Q: What does EAM (force field) give for NiCu4 (space group P42/m)?
A: The V/N is 11.7 Å3/atom.

Q: What does r²SCAN give for Ag1 Bi2 Cu4 Ni1 (space group Pm)?
A: The ρ_calc is 10.53 g cm⁻³, the average nearest-neighbor distance is 2.521 Å, the cell parameter a is 5.308 Å, the b-axis lattice constant is 3.990 Å, the cell parameter along the c axis is 6.350 Å and the ∠(a, c) of the conventional cell is 100.3 °.

Q: What does DD-PBE0 give for Al1 Na1 Se2 (space group I-42d) (+0.8% strain applied along the [110] axis)?
A: The theoretical electronic band gap is 4.23 eV.

Task: estimate the DFT-LDA result for Cu2 Ga1 Pt1 Sc4 (space group R-3m) (remark: doubtful: it includes the strain energy of another functional's geometry).
Answer: formation energy per atom -0.64 eV atom⁻¹